triclinic Y7TaSi8O28 [P1, #1] | r2SCAN (remark: the magnetic order is undecided) | net moment 0.05 μB/atom